Ge2CuS3 (space group P-3m1, #164) / r2SCAN meta-GGA / D(E) averaged from about 0.2 eV below to about 0.2 eV above E_F: 0.369 states/eV per atom